Crystal & Space group & Theory & Result \\
\hline
monoclinic CsCr$_{2}$SnO$_{8}$ & C2/m, monoclinic & r2SCAN+U & size of the spin moment per chromium atom with spin-orbit interaction included 0.42 μB; net spin moment with SOC 1.00 μB per formula unit \\
Sr2CoUO6 & P21/c & r2SCAN+U & size of the spin moment per cobalt atom with spin-orbit interaction included 2.61 μB \\
Pd4Pt2Ag & R-3m & r2SCAN & size of the spin moment per palladium atom with spin-orbit interaction included 0.21 μB; size of the spin moment per platinum atom with spin-orbit interaction included 0.19 μB; net spin moment with SOC 1.16 μB per formula unit \\
tetragonal ScPaV$_{2}$O$_{8}$ & I$\bar{4}$, tetragonal & r2SCAN & size of the spin moment per vanadium atom with spin-orbit interaction included 0.71 μB; net spin moment with SOC 1.99 μB per formula unit \\